Simulation summary

We ran r2SCAN meta-GGA on Ta2WSiC4 (P3m1) (+0.75% biaxial strain in the (0001) plane) and found that its lattice constant a is 3.278 Å, its lattice constant c is 11.17 Å, its density is 9.936 g/cm³, its mean distance to the nearest neighbour is 1.983 Å, its shortest distance from Si to its first shell of neighbours is 1.908 Å and its longest distance from Si to its first shell of neighbours is 1.974 Å. As measured, Fe3Pt (L1_2 cubic, Pm-3m) has a = 3.73 Å. We ran DFT (PBEsol) on L12 Fe3Pt (Pm-3m) (spins parallel) and found that its lattice constant a is 3.672 Å, its density is 12.16 g/cm³ and its mean distance to the nearest neighbour is 2.597 Å. We ran rev-vdW-DF2 on P4SeO7 (P-1) (pressurized to 2 GPa) and found that its lattice constant a is 6.406 Å, its lattice constant b is 6.971 Å, its lattice constant c is 7.829 Å, its density is 3.103 g/cm³, its mean distance to the nearest neighbour is 1.627 Å and its shortest distance from O to its first shell of neighbours is 1.464 Å. When PtNi7 (P-6m2) (+1% uniaxial strain along [11-20]) is calculated with DFT (PBEsol), the lattice constant a is 5.002 Å, the lattice constant c is 4.084 Å, the density is 11.29 g/cm³, the mean distance to the nearest neighbour is 2.474 Å, the shortest distance from Pt to its first shell of neighbours is 2.500 Å and the longest distance from Pt to its first shell of neighbours is 2.527 Å.